DFT results

amorphous InGaZnO4 with a low mass density of 5.53 g cm⁻³, Zn atom (neighbours O at 1.85, 1.85 and 2.11 Å; H at 1.82 Å; nearest metal Zn at 2.92 Å; 1.82 Å from the defect) at interstitial H (charge 0; as H on metal; nearest metals Zn at 1.8 Å, Zn at 1.8 Å, Zn at 2.8 Å, Ga at 3.1 Å and Ga at 3.1 Å)
functional: r2SCAN meta-GGA
remark: a learned potential made the glass; the structure isn't a minimum in HSE06; the isotropic part lacks core polarization; this form is never the stable one in HSE06
isotropic ⁶⁷Zn hyperfine coupling constant: -32.2 MHz
smallest-magnitude principal value of the ⁶⁷Zn hyperfine tensor: -16.2 MHz
zinc-67 principal hyperfine parameter A of intermediate magnitude: -33.4 MHz
largest-magnitude principal value of the ⁶⁷Zn hyperfine tensor: -47.0 MHz